DFT results

gaseous Ir(O)H2 (name: dihydridooxoiridium) was studied in ωB97X-D3(BJ), where its zero-point energy correction equals 0.459 eV.
The reaction C4H7O* + H2 → butanal + H* at a full inhibitor layer of butanal (bound by butanal → C4H7O* + ½ H2; 4.0 per nm²) on clean tungsten (110) surface (lateral cell area 1.48 nm², under 10 Pa of gas) was studied in transition-state theory on rev-vdW-DF2//r2SCAN+rVV10 (remark: r2SCAN+rVV10 missed its lab check on layers' densities and losses; a lower path may exist; the saddle may be that of another motion), where its Arrhenius activation energy referenced to the adsorbed state at 250 °C equals 1.17 eV, its common logarithm of the forward reaction rate coefficient (per second, from the adsorbed state) at 250 °C equals -0.1, its common logarithm of the rate coefficient for the reverse process (per second) at 250 °C equals -4.4 and its lg of the reactive collision probability at the surface at 250 °C equals -13.6.
gas-phase negative ion formation via e⁻ + CF3CHO → CF3CO + H⁻ (parent molecule: trifluoroacetaldehyde) was studied in B2GP-PLYP-D3(BJ)//ωB97X-D3(BJ) (remark: not checked against measurements), where its reaction threshold energy from thermochemistry at 0 K equals 3.31 eV.
SiF2CH3* → SiFCH3* + F* on the Si-terminated CoSi2(111) surface was studied in r2SCAN+rVV10//rev-vdW-DF2 (remark: not checked against measurements), where its ΔE of reaction with adsorbates at infinite separation equals 0.24 eV.